| Crystal | Symmetry | Case | Theory | Remark | Smallest-magnitude principal component of A(²⁷Al) [MHz] | Principal ²⁷Al hyperfine coupling of second-largest magnitude [MHz] | Largest-magnitude principal value of the ²⁷Al hyperfine tensor [MHz] |
|---|---|---|---|---|---|---|---|
| wurtzite aluminium nitride | - | Mn_Al, charge -1, spin 5/2, about C3v symmetry, nucleus: Al with 4 N at 1.85 to 1.90 Å, 3.09 Å from the atom with the most spin, mean of 3 alike | HSE06 | the isotropic part lacks core polarization | 1.69 | 1.97 | 3.79 |
| α-quartz SiO2 | P3221 | Al on Si's site next to Sn on Si's site, charge 0, spin 1/2, about C1 symmetry, nucleus: Al with 4 O at 1.69 to 1.82 Å, part of the defect, 1.82 Å from the atom with the most spin | HSE06 | HSE06, which gave the structure, may spread the hole too far; the isotropic part lacks core polarization | -24.5 | -26.8 | -27.0 |